DFT results

crystal	theory	remark	log10 of the desorption rate constant in s⁻¹ at 200 °C	log10 of the desorption rate constant in s⁻¹ at 300 °C	log10 of the desorption rate constant in s⁻¹ at 400 °C
CH₃CH₂CH₂N(CH₃)CH₃ on Al-terminated Ni₂Al₃(101̄1)	detailed balance with unit sticking on rev-vdW-DF2	this method missed its lab check on binding energies	6.5	8.3	9.6